First-principles data

H⁻ + SiH·THF channel in gas-phase DEA to the adduct SiH$_2$·THF, thf: tetrahydrofuran
functional: B2GP-PLYP-D3(BJ)//ωB97X-D3(BJ)
remark: not checked against measurements
thermochemical threshold energy at 0 K: 2.71 eV

alpha-quartz silicon(IV) oxide, substitutional arsenic impurity at the oxygen site, overall spin moment 1 μB when the defect charge is +2, 0 μB when it is +1, metastable arrangement when it is +1
functional: DD-r²SCAN
remark: it has rearranged away from the named sites; a lower electronic state was found; a lower state was found; such values missed their lab check
relaxation energy (charge +2, from the geometry of charge +1): 1.04 eV
Huang Rhys factor (charge +2, from the geometry of charge +1): 23
effective phonon energy (charge +2, along the +2/+1 configuration coordinate): 35 meV
relaxation energy (charge +1, from the geometry of charge +2): 1.05 eV
Huang Rhys factor (charge +1, from the geometry of charge +2): 24
effective phonon energy (charge +1, along the +2/+1 configuration coordinate): 33 meV

gas-phase dissociation SiF2(OiPr) → SiF2 + OiPr
functional: PBE0-D3(BJ)//ωB97X-D3(BJ)
remark: not checked against measurements
bond dissociation energy at 0 K: 2.93 eV

a-In-Zn-O (cation ratio In:Zn = 1:2), Zn atom (bonded to 4 O; 2.35 Å from the defect) at interstitial H (charge +1; as a hydroxyl; nearest metals Zn at 2.3 Å, Zn at 2.4 Å, In at 2.4 Å, Zn at 2.4 Å and In at 2.8 Å)
functional: r2SCAN
remark: not checked against measurements; a learned potential made the glass; without the cell's charged background, about 0.2 eV higher per unit of positive charge; with the core hole its sign may differ
initial-state Zn 1s binding-energy shift (relative to its element's mean in the defect-free film): -0.14 eV
initial-state Zn 1s binding-energy shift (relative to the same atom without the defect): 0.03 eV

additional H atom in a-Ti$_{35}$Al$_{15}$N$_{50}$, in one cell, at the highest saddle of the easiest endless path, with nearby atoms Ti 1.73, Ti 1.84, N 2.23 Å away, without zero-point energy
functional: r2SCAN
remark: not checked against measurements; for H in metallic glasses such barriers are mostly above the measured ones; a learned potential made the glass
activation energy of permeation (per atom, from H2 gas): 1.16 eV
activation energy of diffusion: 1.93 eV

zinc-blende GaP (F-43m), vacancy of Ga, in its lowest form at each charge
functional: HSE06
remark: not checked against measurements
change in formation energy at a hydrostatic volume change of -1.5% (charge -2, Fermi level at the valence band top): -97 meV
change in formation energy at a hydrostatic volume change of +1.5% (charge -2, Fermi level at the valence band top): 74 meV
change in formation energy at +2% biaxial strain in the (001) plane in the most favourable orientation (charge -2, Fermi level at the valence band top): -206 meV
change in formation energy at -1% strain under uniaxial stress along [110] in the most favourable orientation (charge -2, Fermi level at the valence band top): -185 meV
change in formation energy at +1% strain under uniaxial stress along [110] in the most favourable orientation (charge -2, Fermi level at the valence band top): -60 meV

amorphous InGaZnO4 of low density (5.53 g/cm³), O atom (bonded to 1 In, 2 Ga and 1 Zn; to 1 In and 2 Ga without the defect; 3.12 Å from the defect) at interstitial H (charge +1; as a hydroxyl; nearest metals Zn at 2.6 Å, In at 2.7 Å, In at 2.8 Å, Ga at 3.2 Å and Ga at 3.2 Å)
functional: r2SCAN
remark: not checked against measurements; a learned potential made the glass; includes a lasting rearrangement of the glass; without the cell's charged background, about 0.2 eV higher per unit of positive charge; with the core hole its sign may differ
initial-state O 1s binding-energy shift (relative to its element's mean in the defect-free film): 0.62 eV
initial-state O 1s binding-energy shift (relative to the same atom without the defect): 0.60 eV

reaction GeF$_4$(OH$_2$)(g) + e⁻ → GeF$_3$(OH$_2$)⁻(g, weakly bound fragment complex) + F(g)
functional: PBE0-D3(BJ)//ωB97X-D3(BJ)
remark: not checked against measurements
thermochemical threshold energy at 0 K: 1.16 eV

4H-carborundum, substitutional barium impurity at the carbon site, Wyckoff site 2b, CN = 4 (Si), d$_{avg}$ = 1.88 Å, elemental reservoirs
functional: r²SCAN with HSE06 band edges
remark: not converged with the cell's size; not checked against measurements
formation energy with Fermi level in mid gap: 12.27 eV
most stable charge with Fermi level in mid gap: 2 e

CH$_3$Cl on Cu(111)
functional: detailed balance with unit sticking on r²SCAN+rVV10//rev-vdW-DF2
remark: the same calculation in rev-vdW-DF2 missed its lab check on binding energies
log10 of the desorption rate constant in s⁻¹ (200 °C): 10.2
log10 of the desorption rate constant in s⁻¹ (300 °C): 10.9
log10 of the desorption rate constant in s⁻¹ (400 °C): 11.3

gas-phase electron-impact dissociative ionization CHFBrI + e⁻ → Br⁺ + CHFI + 2e⁻
functional: CCSD(T)//ωB97X-D3(BJ)
thermochemical threshold energy at 0 K: 14.39 eV

amorphous Al$_2$O$_3$ bearing 7.2 OH groups per square nanometer, N atom (bonded to 2 C and Si) of intact adsorbed SiH2(NMe2)2, θ = 0.90 nm⁻²
functional: r²SCAN+rVV10
remark: one small patch, and a learned potential made the glass; the surface is metastable, as it has a lower form
bond length N-C: 1.45 Å
bond length N-Si: 1.71 Å
height above the adsorbate-free surface's top heavy atom: 2.0 Å

the reaction Hf(NH2)I2* → HfI2* + NH2* on Hf/N-terminated HfN(100)
functional: harmonic transition-state theory on RPBE//rev-vdW-DF2
remark: the program warned about an electronic state
log10 of the backward rate constant in s⁻¹ (300 °C, per site at unit coverages): 9.2

cubic yttrium sesquioxide, substitutional phosphorus impurity at the yttrium site, 24d site, 6-fold O coordination, mean distance 2.28 Å
functional: HSE06
remark: a further charge may be stable
highest stable charge: 2 e
lowest stable charge: 0.00 e

overall reaction RuF₅(g) + (5/6) (CH₃)₃CNH₂(g) → Ru(s) + (5/6) CH₃CCH(g) + (5/6) HCN(g) + 5 HF(g)
functional: r²SCAN+rVV10//rev-vdW-DF2
remark: this method missed its lab check, putting depositions too far uphill
electronic reaction energy: 0.92 eV
reaction free energy with each gas at 1 bar (200 °C): -2.65 eV
reaction free energy with each gas at 1 bar (300 °C): -3.33 eV
reaction free energy with each gas at 1 bar (400 °C): -4.00 eV

(CH$_3$)$_3$CN* on Mo(111), simulation cell of 1.55 nm² in the surface plane
functional: rev-vdW-DF2
remark: not checked against measurements
mean formation energy per adsorbate (4.5 per nm², against CH4(g), NH3(g) and H2(g)): 2.17 eV

polar orthorhombic Hf$_{0.5}$Zr$_{0.5}$O$_2$ (space group 29) with cation-site Cr at 12.5% and compensating O vacancies on 3.12% of the O sublattice, stress-free, one Hf$_{14}$Zr$_{14}$Cr$_4$O$_{62}$ SQS, monodomain, 1 = long axis, 3 = polarization direction with fluorite as the nonpolar reference
functional: HSE06
remark: not checked against measurements
elastic constant C11: 270 GPa
elastic constant C22: 372 GPa
elastic constant C33: 344 GPa
elastic constant C23: 114 GPa
elastic constant C13: 64 GPa
elastic constant C12: 110 GPa

antipolar orthorhombic (Pbca) Hf$_{0.5}$Zr$_{0.5}$O$_2$ doped with 12.5 cat.% Te, fully relaxed Hf$_{14}$Zr$_{14}$Te$_4$O$_{64}$ supercell, one special quasi-random structure
functional: PBEsol
remark: not checked against measurements
energy relative to the polar Pca21 phase: 4.9 meV per formula unit

clean Si(111) 2×2 surface with Si adatoms, reaction SnH4(g) → SnH3* + H* (dissociative adsorption; SnH3 goes to the Si adatom and H to the Si rest atom) at an adatom and the nearest rest atom (bare Si and bare Si), 1.54 nm² slab cell
functional: transition-state theory on HSE06-D3(BJ)//r²SCAN+rVV10
remark: r2SCAN+rVV10 missed its lab check on barriers; a barrierless path may exist; a lower path may exist
log10 of the rate constant of crossing the barrier in s⁻¹ (from the adsorbed state, 800 °C): 11.0
log10 of the rate constant of crossing the barrier in s⁻¹ (from the adsorbed state, 1000 °C): 11.0

wz-AlN with a cation-site B concentration of 8.33%, (0001) thin film, in-plane biaxial strain -1%, one Al$_{44}$B$_4$N$_{48}$ quasirandom supercell, homogeneous ferroelectric switching along the path through the planar h-BN-like configuration
functional: PBEsol
remark: not checked against measurements
switching barrier: 435.7 meV per formula unit
energy of the reversed state relative to the start, with the dopants left in place: 0.0 meV per formula unit

fluorinated m-HfO$_2$($\bar{1}$11), F areal density 18.3 × 10¹⁴ cm⁻², reaction Hf(PMe3)* + 4 F* → Hf vacancy + HfF4(PMe3)(g) at a top Hf atom (originally bonded to already come out onto the surface, 6.3 Å from its site, and has 6 F), reconstructed surface, 1.31 nm² cell
functional: RPBE//r²SCAN+rVV10
remark: not checked against measurements; a state may be metastable; the surface has many rebuilt forms, and lower ones may exist; the surface is metastable, as it has a lower form
desorption energy of the etch product: 0.81 eV

amorphous In-Ga-Zn oxide (In:Ga:Zn = 3:2:1), random atom, defect-free
functional: r²SCAN ΔSCF
remark: not checked against measurements; a learned potential made the glass
core-level Ga 2p binding-energy shift (relative to its element's mean in the defect-free film, mean over 4 sites): 0.19 eV
core-level Ga 2p binding-energy shift (relative to its element's mean in the defect-free film, lowest of 4 sites): -0.03 eV
core-level Ga 2p binding-energy shift (relative to its element's mean in the defect-free film, highest of 4 sites): 0.76 eV
scatter (1σ) of the core-level Ga 2p binding-energy shift (over 4 sites): 0.38 eV
core-level In 3d binding-energy shift (relative to its element's mean in the defect-free film, mean over 4 sites): 0.13 eV
core-level In 3d binding-energy shift (relative to its element's mean in the defect-free film, lowest of 4 sites): -0.11 eV

gallium mononitride (P6$_3$mc, No. 186), wurtzite, [2$\bar{1}$$\bar{1}$0] tension at a fixed hydrostatic pressure of 4 GPa, other stress components relaxed, stress and strain relative to the hydrostatic state
functional: r2SCAN
lowest phonon frequency (over a small supercell's wavevectors without the translations, negative if imaginary, at 20% tensile strain): 2.83 THz

bare W(110), reaction [C4H10O3P]H* + HfCp2Me2 → [C4H10O3P]Hf(C5H5)2Me* + CH4 (HfCp2Me2 = bis(cyclopentadienyl)dimethylhafnium) at a full inhibitor layer of butylphosphonic acid (bound by BuPO3H2 → PC4H10O3* + ½ H2; 5.4 per nm²), 1.48 nm² cell, gas at 10 Pa
functional: transition-state theory on r²SCAN+rVV10
remark: not checked against measurements; from a constrained structure, not a true saddle; with estimated vibrations
Arrhenius activation energy of the reaction from the adsorbed state (250 °C): 4.64 eV
log10 of the prefactor of the reaction from the adsorbed state in s⁻¹ (250 °C): 10.0
log10 of the rate constant of the reaction from the adsorbed state in s⁻¹ (250 °C): -34.7
log10 of the reaction probability per collision (250 °C): -47.8